DFT results

Task: estimate the HSE06 ΔSCF on r2SCAN+rVV10 geometries result for a C atom (bonded to 3 C and Ru; one of 2 alike) of intact adsorbed tricarbonyl(2,3-dimethylbutadiene)ruthenium on hydroxylated (-111) surface of monoclinic HfO2 with 2.3 terminal and 2.3 bridging OH groups per nm² (adsorption density 0.76 nm⁻²) (remark: not checked against measurements).
Answer: core-level C 1s binding-energy shift (relative to C bonded to 3 C and Ru in gaseous Ru(dmbd)(CO)3) -0.13 eV

Q: What does HSE06 (relaxed in HSE06) give for the N_O defect in melt-quenched amorphous InGaZnO4 (quench rate: 3 K/ps) (at an O site with original Ga–O bond lengths of 1.89, 1.89 and 1.92 Å) (remark: a learned potential made the glass; not checked against measurements, and a related check on crystals missed; the RPA puts such levels lower in energy; one site in one model; includes a lasting rearrangement of the glass)?
A: The transition level below conduction band (+1/-1) is 0.83 eV.

Q: What does DFT (r2SCAN) give for interstitial N in Nb3Al (Pm-3n) (remark: the lattice has imaginary phonons in one or more functionals; may depend on the cell's size)?
A: The relaxation volume (216-site supercell) is 9.0 Å³, the distance from the defect atom to the nearest Al atom is 1.88 Å and the Bader charge of the N defect atom is -1.87 e.

Task: estimate the PBE0-D3(BJ)//ωB97X-D3(BJ) result for the gas-phase dissociative electron attachment e⁻ + AlMe(OSiH3) → Al(OSiH3) + CH3⁻ (remark: not checked against measurements).
Answer: thermochemical threshold energy at 0 K 1.55 eV

Task: estimate the RPBE on r2SCAN geometries result for Au migration by the vacancy mechanism in MoSi2 (I4/mmm) (on Si's site, paired with a vacancy of Si, rich limits set by the pure elements or spontaneous vacancies, ignoring other compounds) (remark: the same calculation in r2SCAN missed its lab check; may not be converged with the cell's size; diffusion in real samples may be far faster).
Answer: activation energy of diffusion with equilibrium vacancies (Mo-rich) 2.28 eV and activation energy of diffusion with equilibrium vacancies (Si-rich) 2.97 eV

Task: estimate the hybrid DFT (HSE06) result for O vacancy near the amorphous HfO2/amorphous In2O3 interface (0.6 Å into the amorphous In2O3 from interface 1, total charge +2, reaction: H in the O vacancy + H on a nearby anion → the vacancy + H2) (remark: one path at one site in one model; the reactants have a lower arrangement; not checked against measurements).
Answer: forward barrier 0.78 eV and reaction energy (final less initial state) 0.57 eV

Task: estimate the DFT-PBEsol result for the band of the O-H stretch of OH bonded to two Ta (the lower in wavenumber of 2 such; one mode per cell) on a-Ta2O5 (4.7 OH/nm²) (slab model with a cell area of 1.3 nm²) (remark: not checked against measurements; one small patch, and a learned potential made the glass; rough, from few k-points).
Answer: infrared intensity (per cell, summed over both in-plane directions) 120 km/mol

Q: What does DFT (r2SCAN) give for ZnO (space group P63mc) with 2.08% Nb occupancy of the Zn sites (8.8×10²⁰ Nb atoms per cm³) (periodic array of neutral dopants, at the undoped r2SCAN lattice, site symmetry m, no spin-orbit coupling) (remark: the same calculation in HSE06 missed its lab check; another form is close in energy, and other methods may prefer it; the Fermi level is uncertain)?
A: The Fermi level above the valence band edge is 2.650 eV and the rise of the absorption edge is 1.593 eV.

Task: estimate the PBEsol ΔSCF on r2SCAN+rVV10 geometries result for an O atom (in O3Ru; bonded to Ru) of reacted RuO4 (split into O2Ru (on Al and Ru) and 2 × O (on Al and Ru)) on bare RuAl(110) (coverage 1.00 per nm²) (remark: not checked against measurements; other products may be lower).
Answer: core-level O 1s binding-energy shift (relative to O bonded to Ru in gaseous RuO4, after adding the adsorbate-free surface's work function) -5.15 eV

Task: estimate the DFT (r2SCAN) result for the nitrogen-aluminum pair (N_O–Al_Si) in alpha-quartz SiO2 (#154) (charge 0, C1 symmetry, atom: the defect's N, with 1 Si and 1 Al as neighbours).
Answer: on-site force constant (stiffest axis, with all other atoms held) 31.8 eV/Å², on-site force constant (middle axis, with all other atoms held) 5.74 eV/Å² and on-site force constant (softest axis, with all other atoms held) 4.17 eV/Å²

Q: What does transition-state theory on rev-vdW-DF2//r2SCAN+rVV10 (no better than guessing on published processes) give for the initial uptake of tricarbonyl(1,3-cyclohexadiene)ruthenium after the inhibitor butylphosphonic acid (100 Pa; a layer with a one-molecule gap in each cell wherever it stays) on pristine TiN(100) against an amorphous SiO2 surface carrying 4.1 OH groups per nm² (precursor gas at 10 Pa) (remark: this method missed its lab check on sticking probabilities; first steps on ideal surfaces, not a film's selectivity; one patch of a glass that a learned potential made; the slab has a lower form; this approach missed its lab check on selectivity; uptake on TiN(100) may be too low)?
A: The log10 of the uptake rate on TiN(100) over that on SiO2 (150 °C) is -31.7, the log10 of the uptake rate on TiN(100) over that on SiO2 (250 °C) is -26.0 and the log10 of the uptake rate on TiN(100) over that on SiO2 (350 °C) is -22.1.

Q: What does PBEsol + Landauer transport give for the Σ33 (714)[11-2] symmetric tilt grain boundary in rock-salt TiN (remark: the same calculation in r2SCAN missed its lab check on pure metals' clean boundaries)?
A: The specific resistance is 1.12 fΩ m², the mean electron reflection probability is 58.3 % and the Landauer conductance per area is 0.5180 ×10¹⁵ S/m².

Task: estimate the RPBE//r2SCAN+rVV10 result for MoO2Cl2 adsorbed on Ru(0001)-(1×1)-H with H in fcc sites (1.01 nm² periodic slab model) (remark: not checked against measurements).
Answer: molecular adsorption energy (negative if bound) 0.27 eV

Task: estimate the transition-state theory on r2SCAN+rVV10 (no better than guessing on published processes) result for the initial uptake of tricarbonyl(trimethylenemethane)ruthenium after the inhibitor bis(dimethylamino)dimethylsilane (100 Pa; a layer with a one-molecule gap in each cell wherever it stays) on bare Ru(0001) versus β-Si3N4(0001) with 6.0 OH and 6.0 NH per nm² (precursor at 10 Pa) (remark: this method missed its lab check on sticking probabilities; first steps on ideal surfaces, not a film's selectivity; the limits are for a further step that takes 1 s or no time; the slab has a lower form; this approach missed its lab check on selectivity; uptake on Ru(0001) may be too high).
Answer: lower limit of log10 of the uptake rate on Ru(0001) over that on hydroxylated Si3N4 (250 °C) 12.7, lower limit of log10 of the uptake rate on Ru(0001) over that on hydroxylated Si3N4 (350 °C) 11.4, upper limit of log10 of the uptake rate on Ru(0001) over that on hydroxylated Si3N4 (250 °C) 14.3 and upper limit of log10 of the uptake rate on Ru(0001) over that on hydroxylated Si3N4 (350 °C) 12.6

Task: estimate the RPBE ΔSCF on r2SCAN+rVV10 geometries result for a surface Ir atom (bonded to 9 Ir, and to P of the adsorbate; 1.1 Å below the adsorbate-free surface's top heavy atom) beside reacted PCl3 (split into Cl2P (on Ir and O) and Cl (on Ir)) on 0.25 ML O(fcc)/Ir(111)-(2×2) (adsorption density 0.98 nm⁻²) (remark: its lab check passed, but had no case like this; other products may be lower).
Answer: core-level Ir 4f7/2 binding energy (from the Fermi level, calibrated to one measured line) 60.69 eV and core-level Ir 4f7/2 binding-energy shift (relative to the substrate's own line) -0.12 eV

Q: What does ωB97M-V//ωB97X-D3(BJ) give for the gas-phase silylation Ir(MeCp)(cod) + SiH4 → Ir(SiH3)(cod) + MeCpH (MeCpH: 1-methylcyclopentadiene, cod: 1,5-cyclooctadiene) (remark: not checked against measurements)?
A: The reaction enthalpy at 298 K is 209.3 kJ/mol, the Gibbs energy of reaction at 100 °C and 1 bar is 185.2 kJ/mol, the Gibbs energy of reaction at 200 °C and 1 bar is 178.5 kJ/mol, the Gibbs energy of reaction at 300 °C and 1 bar is 171.9 kJ/mol and the Gibbs energy of reaction at 400 °C and 1 bar is 165.2 kJ/mol.